Calculated properties

We ran r2SCAN on Ba8O24Ta4Zr3 (space group P-3m1) and found that its net magnetization is 0.0 μB per atom. We ran HSE06 on ThHf2O6 (space group C2/m) and found that its high-frequency dielectric constant is 3.79, its minimum optical phonon frequency at q = 0 is 95 cm^-1 and its ω_max(Γ) with LO–TO splitting is 734 cm^-1. We ran r2SCAN on AlCu2Sr2 (space group Immm) and found that its bulk modulus B0 is 36 GPa. When AsSSc (space group Pnma) is calculated with r2SCANh, the computed bandgap is 0.6 eV. We ran r2SCAN on Ba2Na2O6 (space group C2/m) and found that its G is 33 GPa and its tensile modulus is 84 GPa. When BaIn2GeN4 (space group I-42m) is calculated with r2SCAN+rVV10, the bulk modulus B0 is 118 GPa. When the (010) facet of Co4LaZn (space group Cmmm) is calculated with RPBE (remark: on the Co side of (010), next to Co), the dissociative adsorption barrier of gas-phase N2 (RPBE) is 1.51 eV and the transition-state energy ETS for dissociative adsorption of N2 with the RPBE functional is 1.51 eV. We ran r2SCAN+rVV10 on BiLiMgO4 (space group P4_122) and found that its average volume per atom is 12 Å³ per atom. When HgZnAs2P2 (space group P21/c) is calculated with r2SCAN, the bulk modulus B0 is 60 GPa. We ran r2SCAN on MoTc2Ti (space group Fm-3m) and found that its density is 9.50 g/cm^3, its energy above the convex hull of competing phases is -50 meV/atom, its cohesive energy is 6.11 eV atom⁻¹ and its density of states at the Fermi level is 0.32 per eV per atom. We ran HSE06 on Hf3InNi4Sn3Ta (space group P-4m2) and found that its computed lowest direct bandgap is 0.48 eV and its computed Eg^SOC is 0.40 eV. When Ge4La3Ru4 (space group I4/mmm) is calculated with r2SCAN, the average volume per atom is 21 Å³ per atom.